DFT results

formula; symmetry; system; method; remark; initial-state chemical shift of the Hf 4f binding energy with respect to the defect-free host, averaged over 2 atoms located 2.6 Å from the center of the defect [eV]; initial-state chemical shift of the Hf 4f binding energy with respect to the defect-free host, averaged over 2 atoms located 3.0 Å from the center of the defect [eV]; initial-state chemical shift of the Hf 4f binding energy with respect to the defect-free host, averaged over 2 atoms located 3.3 Å from the center of the defect [eV]
monoclinic HfO₂; P2₁/c, monoclinic; Cuᵢ defect, charge +3; DFT (r2SCAN); "such values missed their lab check, which had only other elements; the frozen core may make Hf's shifts 10 to 20% too large"; 0.74; 0.84; 0.66